A free-standing (110) slab, 1.13 nm thick, of CoSi2 (cobalt disilicide) (Fm-3m, No. 225) (6 monolayers) was studied in DFT-r2SCAN, where its relaxed interlayer distance between layers 1 and 2 from the top equals 1.834 angstrom, its relaxed interlayer distance between layers 2 and 3 from the top equals 1.891 angstrom and its relaxed interlayer distance between layers 3 and 4 from the top equals 1.866 angstrom.